Computed values

compound & space group & functional & remark & average electron effective mass [mₑ] \\
\hline
BaHfBi$_2$O$_8$ & C2/m & GGA-PBEsol & - & 0.26 \\
K$_6$H$_4$IBr & C2/m & optB88-vdW & doubtful & 0.57 \\
BaSrSnS4 & Ama2 & r²SCAN & - & 0.52 \\
NaBaSF & P4/nmm & GGA-PBEsol & - & 0.37 \\